Compound  Symmetry  Method  Remark  Result
tetragonal CuZrY4  P4/mmm, #123  SevenNet-l3i5 (machine-learned potential)  -  shear modulus (VRH average) 17.29 GPa; modulus of elasticity (Hill average) 47.05 GPa; elastic stiffness constant C11 80.73 GPa; elastic stiffness constant C12 42.01 GPa; elastic stiffness constant C13 46.77 GPa; elastic stiffness constant C33 72.32 GPa
CrRe3Fe2Al2  Fmmm  SevenNet-0 (machine-learned potential)  doubtful: it relaxed to a cell whose proportions differ from the given one's by over 8%  shear modulus (VRH average) 38.75 GPa; modulus of elasticity (Hill average) 109.2 GPa; highest Γ-point phonon frequency of the simulation cell 348.3 cm⁻¹; ΔH_mix relative to Cr2FeAl (Pmmm) and Re2FeAl (Pmmm) -30.16 meV/atom; isotropic Poisson ratio (VRH) 0.410; polycrystalline longitudinal sound velocity 4.582 km/s
rhombohedral Pb5SSe2Te2  R3m, #160  PET-OMAD-S (machine-learned potential)  -  shear modulus (VRH average) 21.65 GPa; modulus of elasticity (Hill average) 56.14 GPa; elastic stiffness constant C11 74.57 GPa; elastic stiffness constant C12 24.16 GPa; elastic stiffness constant C13 39.20 GPa; elastic stiffness constant C33 59.00 GPa
tetragonal TaGaBa2O6  P4/mmm, #123  DFT (PBEsol)  -  shear modulus (VRH average) 102.7 GPa; modulus of elasticity (Hill average) 254.6 GPa; elastic stiffness constant C11 332.3 GPa; elastic stiffness constant C12 103.0 GPa; elastic stiffness constant C13 100.0 GPa
tetragonal Zn2Cu4La  I4/mmm, #139  PET-OMat-S (machine-learned potential)  -  shear modulus (VRH average) 32.48 GPa; modulus of elasticity (Hill average) 86.77 GPa; elastic stiffness constant C11 143.8 GPa; elastic stiffness constant C12 70.39 GPa; elastic stiffness constant C13 52.24 GPa; elastic stiffness constant C33 155.0 GPa
OsInO4  P21/c  MACE-MPA-0 (machine-learned potential)  -  shear modulus (VRH average) 66.25 GPa; modulus of elasticity (Hill average) 175.9 GPa; highest Γ-point phonon frequency of the simulation cell 628.4 cm⁻¹; isotropic Poisson ratio (VRH) 0.328; polycrystalline longitudinal sound velocity 5.547 km/s; shear sound speed (polycrystalline) 2.809 km/s
orthorhombic AlGaTe2  Pnma, #62  PET-OMat-S (machine-learned potential)  -  shear modulus (VRH average) 13.18 GPa; modulus of elasticity (Hill average) 31.26 GPa; isotropic Poisson ratio (VRH) 0.186; polycrystalline longitudinal sound velocity 2.691 km/s; shear sound speed (polycrystalline) 1.671 km/s; θD from elastic constants 174.7 K
Sc2Mn2Ni3Ru  Fmmm  SevenNet-l3i5 (machine-learned potential)  -  shear modulus (VRH average) 39.35 GPa; modulus of elasticity (Hill average) 107.8 GPa; isotropic Poisson ratio (VRH) 0.370; polycrystalline longitudinal sound velocity 5.196 km/s; shear sound speed (polycrystalline) 2.362 km/s; θD from elastic constants 328.6 K
orthorhombic Fe4Y2Si3Ge  Amm2, #38  PET-OMat-S (machine-learned potential)  -  shear modulus (VRH average) 72.65 GPa; modulus of elasticity (Hill average) 184.3 GPa; highest Γ-point phonon frequency of the simulation cell 415.2 cm⁻¹; ΔH_mix relative to YFe2Ge2 (I4/mmm) and YFe2Si2 (I4/mmm) 1.711 meV/atom; isotropic Poisson ratio (VRH) 0.268; polycrystalline longitudinal sound velocity 6.129 km/s
In4PAsSb2  I-42m  MACE-MPA-0 (machine-learned potential)  -  shear modulus (VRH average) 18.80 GPa; modulus of elasticity (Hill average) 49.78 GPa; elastic stiffness constant C11 62.65 GPa; elastic stiffness constant C12 40.56 GPa; elastic stiffness constant C13 39.54 GPa; elastic stiffness constant C33 60.43 GPa
rhombohedral Ga3In4N7  R3m, #160  DFT (PBEsol)  -  shear modulus (VRH average) 65.17 GPa; modulus of elasticity (Hill average) 170.9 GPa; elastic stiffness constant C11 250.7 GPa; elastic stiffness constant C12 100.4 GPa; elastic stiffness constant C13 87.73 GPa; elastic stiffness constant C33 307.5 GPa
arsenopyrite-type RuSbS  -  DFT (PBEsol)  -  shear modulus (VRH average) 95.96 GPa; modulus of elasticity (Hill average) 237.6 GPa; isotropic Poisson ratio (VRH) 0.238; polycrystalline longitudinal sound velocity 5.977 km/s; shear sound speed (polycrystalline) 3.504 km/s
orthorhombic Be2CdS2Se  Imm2, #44  PET-OMat-S (machine-learned potential)  -  shear modulus (VRH average) 37.99 GPa; modulus of elasticity (Hill average) 96.58 GPa; isotropic Poisson ratio (VRH) 0.271; polycrystalline longitudinal sound velocity 5.444 km/s; shear sound speed (polycrystalline) 3.050 km/s; θD from elastic constants 381.9 K
CsLiI2  Immm  DFT (PBEsol)  -  shear modulus (VRH average) 5.11 GPa; modulus of elasticity (Hill average) 13.50 GPa; isotropic Poisson ratio (VRH) 0.321; polycrystalline longitudinal sound velocity 2.202 km/s; shear sound speed (polycrystalline) 1.130 km/s; θD from elastic constants 109.4 K
trigonal TiCdSeO6  P312, #149  PET-OMAD-S+D3(BJ) (machine-learned potential)  -  shear modulus (VRH average) 51.93 GPa; modulus of elasticity (Hill average) 138.0 GPa; elastic stiffness constant C11 282.0 GPa; elastic stiffness constant C12 148.5 GPa; elastic stiffness constant C13 75.33 GPa; elastic stiffness constant C33 147.1 GPa
cubic Cs3SO4F  P-43m, #215  vdW-DF2  -  shear modulus (VRH average) 12.96 GPa; modulus of elasticity (Hill average) 34.35 GPa; elastic stiffness constant C11 49.03 GPa; elastic stiffness constant C12 24.69 GPa; elastic stiffness constant C44 13.51 GPa